First-principles data

HSE06 on r2SCAN geometries predicts that a Zn atom (bonded to 4 O; 2.78 Å from the defect) at an O vacancy (charge +2; the missing O was bonded to 1 In and 3 Zn; nearest metals Zn at 2.1 Å, In at 2.2 Å, Zn at 2.7 Å, Zn at 2.8 Å and Ga at 3.3 Å) in amorphous InGaZnO4 with a low mass density of 5.53 g cm⁻³ (remark: such values missed their lab check; a learned potential made the glass) has a ⁶⁷Zn NQCC (C_Q) of 18.0 MHz.